hydroxylated (0001) surface of α-Al₂O₃ with a bridging OH density of 15.3 nm⁻², Cl atom (bonded to Nb; accepting an H bond from O; one of 5 alike) of intact adsorbed NbCl5, areal coverage of 0.73 per square nanometer / r²SCAN+rVV10 (remark: a bond of the surface opens) / chlorine–niobium bond length: 2.36 Å / H···A hydrogen-bond length (accepted from O): 2.16 Å / height above the topmost non-hydrogen atom of the adsorbate-free surface: 2.8 Å